Computed values

Nb<sub>2</sub>RuMo<sub>4</sub> (R3m) / PBEsol / ρ(300 K): 29.8 μΩ cm
ZrNi<sub>4</sub>Sn (F-43m), with the lattice vectors of ZrNi<sub>4</sub>Zn / PBEsol / ρ(300 K): 56.2 μΩ cm
Ti<sub>3</sub>NbCN<sub>3</sub> (Pmm2), with the lattice vectors of Ti<sub>3</sub>VCN<sub>3</sub> / r2SCAN / ρ(300 K): 18.4 μΩ cm
RhPt (R-3m) / r2SCAN / ρ(300 K): 7.9 μΩ cm
Mo<sub>6</sub>PtAg (Pm-3) / PBEsol / ρ(300 K): 47.4 μΩ cm
MgLaIrGe<sub>2</sub> (I-4m2) / PBEsol / ρ(300 K): 32.2 μΩ cm
Ti<sub>2</sub>HfCN<sub>2</sub> (Imm2) / PBEsol / ρ(300 K): 15.8 μΩ cm
YPdGe<sub>2</sub> (R-3m) / PBEsol / ρ(300 K): 25.3 μΩ cm
AuAg3In2 (Amm2) / r2SCAN / ρ(300 K): 8.4 μΩ cm
La<sub>2</sub>BCl (R-3m) / PBEsol (remark: doubtful) / ρ(300 K): 219.2 μΩ cm
HfCo<sub>2</sub>Si<sub>2</sub> (I4/mmm) / r2SCAN / ρ(300 K): 12.3 μΩ cm
Hf<sub>2</sub>SnN (R3m) / r2SCAN / ρ(300 K): 18.4 μΩ cm
Zr<sub>3</sub>N (P6<sub>3</sub>22) / r2SCAN / ρ(300 K): 55.6 μΩ cm
LuZrPSe (R3m) / r2SCAN / ρ(300 K): 58.3 μΩ cm
CaCoRuGe<sub>2</sub> (I-4m2) / PBEsol / ρ(300 K): 26.2 μΩ cm
Ca<sub>2</sub>Pd<sub>3</sub>Sn<sub>2</sub> (R3m) / r2SCAN / ρ(300 K): 36.6 μΩ cm